surface decomposition of SiI₂N(CH₃)₂* to SiIN(CH₃)₂* + I* on the Si termination of Mo₅Si₃(110); optB88-vdW//rev-vdW-DF2 (remark: not checked against measurements); reaction energy relative to isolated adsorbed species, without coadsorbate interactions: -0.96 eV